{"compound": "VTa2N3", "space_group": "P-62m", "method": "DFT-r2SCAN", "remark": "without LO-TO splitting", "maximum zone-center phonon frequency (no LO-TO splitting) [1/cm]": 709}
{"compound": "L10 AlTi", "system": "+1.5% biaxial strain parallel to (001)", "method": "DFT-r2SCAN", "remark": "without LO-TO splitting", "maximum zone-center phonon frequency (no LO-TO splitting) [1/cm]": 313}